| Compound | Symmetry | Case | Method | Remark | Result |
|---|---|---|---|---|---|
| Mo | Im-3m | - | PBEsol | - | mean density of states in a window of roughly ±0.2 eV centred on E$_{F}$ 0.612 states/eV per atom; mean Fermi velocity ⟨v$_{F}$⟩ 8.069 10⁵ m/s |
| Si$_{2}$P$_{2}$O | I4/mmm | - | rSCAN | - | mean density of states in a window of roughly ±0.2 eV centred on E$_{F}$ 0.203 states/eV per atom |
| Fe$_{2}$Co$_{3}$Pt$_{3}$ | P$\bar{4}$m2 | - | PBE | - | mean density of states in a window of roughly ±0.2 eV centred on E$_{F}$ 0.814 states/eV per atom; spin polarization near E$_{F}$ -55.29 %; highest spin moment of any atom 2.986 Bohr magnetons |
| Ta$_{2}$TiC$_{3}$ | P$\bar{3}$m1 | -2.25% biaxial strain parallel to (11$\bar{2}$0) | r2SCAN | doubtful: the average over energy may be far from the value at the Fermi level itself, and can even change the other way | mean density of states in a window of roughly ±0.2 eV centred on E$_{F}$ 0.298 states/eV per atom |
| TiSeS | P-3m1 | - | LDA | - | mean density of states in a window of roughly ±0.2 eV centred on E$_{F}$ 0.282 states/eV per atom |
| TiTaAl$_{6}$ | Cmmm | -2% biaxial strain parallel to (001) | PBE | - | mean density of states in a window of roughly ±0.2 eV centred on E$_{F}$ 0.294 states/eV per atom |
| RuFeNiAl | F-43m | - | LDA | - | mean density of states in a window of roughly ±0.2 eV centred on E$_{F}$ 0.958 states/eV per atom; mean Fermi velocity ⟨v$_{F}$⟩ 2.169 10⁵ m/s; spin polarization near E$_{F}$ -58.30 %; highest spin moment of any atom 2.791 Bohr magnetons |
| Cr$_{3}$GaB$_{4}$ | Pmmm | - | PBE | - | mean density of states in a window of roughly ±0.2 eV centred on E$_{F}$ 0.580 states/eV per atom |